* ZrNiAgAl (P-3m1): PET-OMat-S (machine-learned potential) atomic volume 16.8 Å³ per atom
* Cs2Na3LiP2 (Pm): DFT (r2SCAN) atomic volume 30.4 Å³ per atom
* HfReS2Te2 (P3m1): DFT (LDA) electronic DOS in a window of about ±0.2 eV centered on the Fermi energy 0.712 states/eV per atom
* GaAlS2Se (Cm), (100) biaxial strain, ε∥ = +1%, ε⊥ = 0: rVV10 (remark: without LO-TO splitting) highest-frequency Γ mode without LO–TO splitting 469 cm^-1
* La2Co2I (P-6m2): DFT (r2SCAN) (remark: doubtful) electrical resistivity at 300 K 172.3 micro-ohm cm
* Ta4CuAu2 (Cmmm): EAM (force field) arithmetic mean of the Voigt and Reuss shear moduli 38.66 GPa, polycrystalline Young's modulus (Hill) 107.5 GPa, ν (Hill average) 0.391, polycrystalline longitudinal sound velocity 3.679 km/s, isotropic aggregate VS 1.560 km/s, θD from the mean sound velocity 201.7 K
* HfS2 (R-3m): vdW-DF3-opt1 atomic volume 22.2 Å³ per atom
* cubic Sr2Si (Fm-3m), (001) plane strained biaxially by -0.8%: DFT (r2SCAN) mass density 3.081 g cm⁻³, mean nearest-neighbour (NN) spacing 3.290 Å, distance from strontium to the closest atom in its first coordination shell 3.290 Å, d_max from Sr to its first coordination shell 3.290 Å, lattice strain perpendicular to the (001) planes 0.267 %
* VRuRhPt (Pmmm): DFT (PBEsol) mass density 13.79 g cm⁻³, mean nearest-neighbour (NN) spacing 2.651 Å, a-axis length 3.736 Å, b-axis lattice constant 3.761 Å, lattice parameter c 3.856 Å, ⟨dNN⟩ (V site, 12-fold coordination) 2.676 Å
* Rb4Li4Te3Se (I4mm): DFT (PBEsol) (remark: doubtful) hole effective mass (harmonic mean over directions) 0.773 m_e
* weberite-type La3TaO7, uniaxial [010] strain of -3%, laterally clamped: DFT (PBEsol) lowest optical phonon frequency at Γ (imaginary shown as negative) 60.52 cm^-1, one-third of the trace of the high-frequency dielectric tensor 4.978, direction-averaged n(0) 2.231
* Al2Te5 (Cmc21), (001) plane strained biaxially by +1%: r²SCAN+D3(BJ) atomic volume 33.3 Å³ per atom
* CsRbAg2Se2 (P4mm): DD-RSH-CAM theoretical energy band gap 2.05 eV
* MgIrZn2 (I-4m2): DFT (r2SCAN) electronic DOS in a window of about ±0.2 eV centered on the Fermi energy 0.336 states/eV per atom, average Fermi velocity 6.819 10⁵ m/s, polarization-averaged intraband plasma energy 5.470 eV, ħω_p,ab 5.397 eV, c-axis unscreened plasma energy 5.613 eV, ⟨ρλ⟩ (orientational average) 11.87 10⁻¹⁶ Ω m²
* KTiF5 (Immm), fixed KZrF5 cell: BLYP+U (remark: without LO-TO splitting) highest-frequency Γ mode without LO–TO splitting 610 cm^-1
* Ti2Pt2SnSi (R3m): revTPSS formation energy -0.83 eV/atom